{"formula": "CAsF5N2OTe2", "sg": "P21/c", "xc": "rVV10", "ΔE_f [eV/atom]": -1.00}
{"formula": "N2 S7", "sg": "P1̄", "xc": "SG4", "remark": "doubtful: it includes the strain energy of another functional's geometry", "ΔE_f [eV/atom]": 0.34}
{"formula": "Co3 Fe2 Pt1", "sg": "P3m1", "xc": "hybrid DFT (HSE06)", "remark": "doubtful: it includes the strain energy of another functional's geometry", "ΔE_f [eV/atom]": -0.19}
{"formula": "Co4 Fe1 Re5", "sg": "P4/mmm", "xc": "SevenNet-l3i5 (machine-learned potential)", "ΔE_f [eV/atom]": 0.16}
{"formula": "Ca2Au5Al2", "sg": "P4/mmm", "xc": "DFT-PBEsol", "ΔE_f [eV/atom]": -0.59}
{"formula": "Nb4 S5 Se3", "sg": "P3m1", "xc": "HSE06+D3(BJ)", "remark": "doubtful: it includes the strain energy of another functional's geometry", "ΔE_f [eV/atom]": -1.09}
{"formula": "Se2 Te4 V3", "sg": "P3m1", "case": "spin-polarized, FM", "xc": "rev-vdW-DF2", "ΔE_f [eV/atom]": -0.40}
{"formula": "Hg8Te3Se5", "sg": "Cm", "xc": "SOGGA", "remark": "doubtful: it includes the strain energy of another functional's geometry", "ΔE_f [eV/atom]": -0.07}